formula & space group & case & method & remark & quadrupole coupling eQVzz/h of ⁵⁵Mn [MHz] \\
\hline
wurtzite GaN & P63mc, hexagonal & pair made of a substitutional Mn impurity at the Ga site and the N self-interstitial, charge 0, spin 5/2, about C1 symmetry, nucleus: Mn with 5 N at 1.89 to 2.07 Å, part of the defect and with the most spin & PBEsol on HSE06 geometries & not checked against measurements; a state with opposed spins is lower; not HSE06's ground state; the sign means little, as η is near 1 & -29.2 \\